Calculated properties

| Formula | Symmetry | lab value | Functional | Remark | Result |
|---|---|---|---|---|---|
| YBiS3 | No. 12 | - | r2SCAN | - | calculated density 4.81 g/cm^3; cohesive energy of the solid 4.44 eV/atom |
| BaCo4N2 | No. 2 | - | r2SCAN | - | ΔEf -0.20 eV/atom |
| Li3MnAl2NbO7 | Pca21 | - | r²SCAN+U | - | E(trial's own order) − E(lowest order found, collinear or not) 0.0 meV per magnetic atom; energy gain of noncollinear order at fixed geometry 0.0 meV per magnetic atom; stabilisation energy of non-collinear magnetic order with respect to the lowest-energy collinear order 0.0 meV per magnetic atom; E(lowest coplanar or collinear) − E(noncoplanar) 0.0 meV per magnetic atom; energy of the FM state above the lowest magnetic order (collinear or noncollinear) 388 meV per magnetic atom; net magnetization μ₀M with unconstrained spin directions 0.00 T |
| Sr2La2Fe8Ge3Si5 | No. 99 | - | r2SCAN | - | shear modulus G 58 GPa; Young's modulus 142 GPa |
| V3C2 | No. 70 | - | r2SCAN | - | magnetic moment 0.00 μB/atom |
| ZnMn2WO6 | No. 146 | - | r²SCAN+U+rVV10 | - | site magnetic moment (max.) 4.15 μB; saturation magnetic polarisation Js 0.00 T; energy gain of the FM state over the most stable alternative spin configuration -19 meV per magnetic atom |
| BaHgGe2O6 | P21/c | - | r2SCAN | - | V/N 16.8 Å3/atom |
| Sr3NiO5 | No. 62 | - | r²SCAN+U | - | ΔEf -2.29 eV/atom |
| Ni5Rh6Be5 | No. 123 | - | r2SCAN | the magnetic order is undecided | magnetic moment 0.00 μB/atom |
| SrSc2O4 | No. 11 | - | r2SCAN | - | V/N 13.8 Å3/atom |
| Mn2TiSn | No. 225 | - | r2SCAN | - | ΔEf -0.23 eV/atom |
| o'-P2O5 | - | P2O5 (amorphous): optical gap 8.6 eV (UV absorption edge) | DD-RSH-CAM | - | calculated bandgap energy 10.28 eV |
| TlSbSeS | No. 11 | - | HSE06 | - | calculated bandgap energy 0.66 eV |
| FrNdCdPo3 | No. 63 | - | r²SCAN+rVV10 | - | calculated density 7.44 g/cm^3; energy above the convex hull of competing phases -36 meV/atom |
| ZrV2O5 | No. 63 | - | r²SCAN+U | - | ΔEf -2.97 eV/atom |
| Ni11IrTa6Te12 | No. 8 | - | r²SCAN+rVV10 | - | calculated density 9.59 g/cm^3; DOS at EF 0.45 per eV per atom |
| CsFeI3 | C2/c | - | r²SCAN+U+rVV10 | - | shear modulus G 6 GPa; Young's modulus 16 GPa |
| PmP2O6Br | No. 12 | - | r²SCAN+rVV10 | - | calculated density 3.71 g/cm^3; energy above the convex hull of competing phases 81 meV/atom |
| Ag2ScCl7 | No. 12 | - | r²SCAN+rVV10 | - | magnetic moment 0.00 μB/atom |
| Nb3In6Si | No. 100 | - | r2SCAN | - | calculated density 7.38 g/cm^3; energy above the convex hull of competing phases 160 meV/atom; cohesive energy of the solid 3.94 eV/atom; DOS at EF 0.54 per eV per atom |
| VWSn2 | No. 65 | - | r2SCAN | - | site magnetic moment (max.) 1.11 μB; saturation magnetic polarisation Js 0.00 T; abs(P(EF)) 0.00 %; energy gain of the FM state over the most stable alternative spin configuration -7 meV per magnetic atom |
| ThFeC | No. 131 | - | PBEsol | - | shear modulus G 51 GPa; Young's modulus 139 GPa |
| SnSF2 | No. 152 | - | r²SCAN+rVV10 | - | ΔEf -1.72 eV/atom |
| CuOsO3 | No. 167 | - | HSE06 | - | V/N 10.3 Å3/atom |
| LiFeP2O7 | No. 4 | - | r²SCAN+U | - | magnetic moment 0.00 μB/atom |
| TlBiSnO6 | No. 149 | - | r2SCAN | - | V/N 13.5 Å3/atom |
| Fe3IrO6 | Ia-3 | - | r²SCAN+U | - | calculated density 7.13 g/cm^3 |
| Rb2CuVO4 | No. 62 | - | r2SCAN | - | calculated density 3.72 g/cm^3; energy above the convex hull of competing phases 31 meV/atom; cohesive energy of the solid 4.74 eV/atom |
| La4RhH8 | No. 221 | - | r2SCAN | - | magnetic moment 0.00 μB/atom |
| CrAgGe2 | Cmmm | - | r2SCAN | - | magnetic moment 0.01 μB/atom |
| La2NI3 | No. 2 | - | HSE06 | - | calculated direct band gap 3.70 eV |
| W2S5 | No. 166 | - | r²SCAN+rVV10 | - | calculated bandgap energy 0.00 eV |